Computed values

Cu₂TlTe₂ (space group I4/mmm); DFT-PBE; DOS near EF (about ±0.2 eV): 0.349 states/eV per atom
Ba2Bi2Se5 (space group P-3m1); DFT (LDA); cell volume per atom: 30.4 A^3/atom
In2GeSiO7 (space group Cm); DFT-PBEsol (remark: doubtful); hole effective mass (harmonic mean over directions): 2.244 m0
MnFe₂Al (space group I4/mmm), external pressure of 6 GPa; DFT (LDA); largest local magnetic moment (spin contribution): 1.981 Bohr magnetons
rutile NiF₂ (space group P4₂/mnm), +0.8% (001) biaxial strain; hybrid DFT (HSE06); computed E_gap: 5.96 eV; vs observed: unstrained NiF2 (P42/mnm): band gap = 9.0 eV
TaVN₂ (space group P6̄), uniaxially strained by +1.5% along [0001]; DFT-PBE; unit cell dimension a: 5.079 Å; c-axis length: 5.679 Å; calculated density: 10.20 g/cm³; average distance from each atom to its closest neighbor: 2.048 Å; minimum first-shell coordination distance d_min of N: 2.019 Å; maximum distance from N to its first-shell neighbors: 2.137 Å
Nb₂O₅ (space group Pmmn), +1.2% (001) biaxial strain; DFT-PBE; maximum distance from O to its first-shell neighbors: 2.248 Å; perpendicular strain ε⊥ along the (001) normal: -0.695 %
MnNbO4 (space group Cmmm); MACE-MPA-0 (machine-learned potential) (remark: not the ground state); bulk modulus B: 157 GPa
W₃Al (space group Pm3̄n); DFT-PBEsol; VRH Poisson's ratio: 0.262; polycrystalline longitudinal sound velocity: 5.460 km s⁻¹; polycrystalline transverse sound velocity: 3.102 km s⁻¹; elastic-constant Debye temperature TD: 414.5 K
Ba2PbSnO6 (space group P4/mmm); DFT-PBE; E_f: -1.90 eV/atom
Ba₂SbI (space group P4/mmm), +2.4% (001) biaxial strain; PET-OMAD-S (machine-learned potential); cell volume per atom: 44.4 A^3/atom
Sn2Ge2SSe3 (space group Pm), at 3 GPa; PBEsol0; computed E_gap: 1.40 eV
ordered In₀.₅Ga₀.₅As₀.₅P₀.₅ (space group Pmm2); DFT-PBE; cell volume per atom: 25.0 A^3/atom
ThRh₃ (space group Pm3̄m); r2SCAN+SOC; DOS near EF (about ±0.2 eV): 0.836 states/eV per atom; ⟨vF⟩: 4.539 10⁵ m/s
YB₅C (space group P4mm); DFT-PBEsol; cell volume per atom: 9.6 A^3/atom
Au₄InBi (space group R3), uniaxially strained by +1.5% along [0001]; PET-MAD-S 1.6 (machine-learned potential); cell volume per atom: 21.0 A^3/atom